First-principles data

When C15 HfW2 is calculated with HISS, the density of states within about 0.2 eV of the Fermi level is 0.242 states/eV per atom.

When AgBi (Cmcm) (lattice fixed to that of AgSn) is calculated with optPBE-vdW, the density of states within about 0.2 eV of the Fermi level is 0.400 states/eV per atom and the mean Fermi velocity is 9.939 10⁵ m/s.

We ran DFT-LDA on B27 TiSi (shear strain of +4.5% between the [010] and [001] directions) and found that its density of states within about 0.2 eV of the Fermi level is 0.325 states/eV per atom.

When BaMgAl3 (I-4m2) is calculated with HSE, the density of states within about 0.2 eV of the Fermi level is 0.285 states/eV per atom, the shear modulus (Hill average) is 37.74 GPa, the Young's modulus (Hill average) is 89.53 GPa, the elastic constant C11 is 83.43 GPa, the elastic constant C12 is 27.50 GPa and the elastic constant C13 is 28.78 GPa.

We ran r²SCAN on TiVAs (P-62m) (lattice fixed to that of TiCrAs) and found that its density of states within about 0.2 eV of the Fermi level is 0.329 states/eV per atom, its spin polarisation near the Fermi level is -28.52 % and its largest spin moment on one atom is 1.366 μB.

When VCrMnGe (F-43m) (uniaxially strained by -1.2% along [110]) is calculated with r2SCAN-L (remark: doubtful), the density of states within about 0.2 eV of the Fermi level is 0.644 states/eV per atom, the mean Fermi velocity is 2.160 10⁵ m/s, the spin polarisation near the Fermi level is -94.44 % and the largest spin moment on one atom is 1.562 μB.

We ran DFT-LDA on CuInSn2O6 (R3) and found that its density of states within about 0.2 eV of the Fermi level is 0.737 states/eV per atom.

We ran GGA-PBEsol on V5S4 (I4/m) and found that its density of states within about 0.2 eV of the Fermi level is 0.620 states/eV per atom.

When ZrCoCu4 (F-43m) is calculated with MS1, the density of states within about 0.2 eV of the Fermi level is 0.581 states/eV per atom, the spin polarisation near the Fermi level is -22.28 % and the largest spin moment on one atom is 1.726 μB.

When NbC (P-6m2) is calculated with HSE, the density of states within about 0.2 eV of the Fermi level is 0.604 states/eV per atom.

When Ba2CoAgN (P4/mmm) is calculated with DFT-LDA, the density of states within about 0.2 eV of the Fermi level is 0.484 states/eV per atom.

When ScHf2VC4 (P2/m) is calculated with r²SCAN, the density of states within about 0.2 eV of the Fermi level is 0.172 states/eV per atom.

When La3RuPb (Pm-3m) is calculated with vdW-DF-cx, the density of states within about 0.2 eV of the Fermi level is 0.607 states/eV per atom.

We ran HSE on Re3Ir (Pm-3m) and found that its density of states within about 0.2 eV of the Fermi level is 0.503 states/eV per atom and its mean Fermi velocity is 7.744 10⁵ m/s.

When Cr2ZnN (P63/mmc) is calculated with GGA-PBEsol, the density of states within about 0.2 eV of the Fermi level is 0.665 states/eV per atom, the shear modulus (Hill average) is 102.2 GPa, the Young's modulus (Hill average) is 255.5 GPa, the elastic constant C11 is 288.4 GPa, the elastic constant C12 is 27.11 GPa and the elastic constant C13 is 171.3 GPa.

We ran r²SCAN on SbP (C2/m) and found that its density of states within about 0.2 eV of the Fermi level is 0.209 states/eV per atom and its mean Fermi velocity is 10.53 10⁵ m/s.

We ran r²SCAN on RuPtCuAl3 (Pmm2) and found that its density of states within about 0.2 eV of the Fermi level is 0.836 states/eV per atom and its largest spin moment on one atom is 0.017 μB.

When RbAuF4 (P4/mmm) (under an applied pressure of 5 GPa) is calculated with r²SCAN, the density of states within about 0.2 eV of the Fermi level is 0.149 states/eV per atom.

We ran MS0 on CoCu2Al4 (C2/m) and found that its density of states within about 0.2 eV of the Fermi level is 0.409 states/eV per atom.

We ran r²SCAN on Zr4NbN5 (R-3m) and found that its density of states within about 0.2 eV of the Fermi level is 0.326 states/eV per atom.

When MoRu3Ni2 (Amm2) (+2% strain along [100], no Poisson relaxation) is calculated with r²SCAN, the density of states within about 0.2 eV of the Fermi level is 1.035 states/eV per atom, the energy relative to the unstrained cell is 8.045 meV/atom and the uniaxial stress, positive in tension is 9.695 GPa.

When V3CuN (Pm-3m) is calculated with r²SCAN, the density of states within about 0.2 eV of the Fermi level is 0.947 states/eV per atom, the shear modulus (Hill average) is 78.57 GPa, the Young's modulus (Hill average) is 211.9 GPa, the elastic constant C11 is 358.9 GPa, the elastic constant C12 is 169.3 GPa and the elastic constant C44 is 69.31 GPa.

When MgScIr4 (F-43m) is calculated with r²SCAN, the density of states within about 0.2 eV of the Fermi level is 0.864 states/eV per atom, the shear modulus (Hill average) is 85.54 GPa, the Young's modulus (Hill average) is 227.8 GPa, the elastic constant C11 is 302.4 GPa, the elastic constant C12 is 187.1 GPa and the elastic constant C44 is 111.4 GPa.

When Ta3Pd (Cmcm) is calculated with HSE, the density of states within about 0.2 eV of the Fermi level is 0.628 states/eV per atom.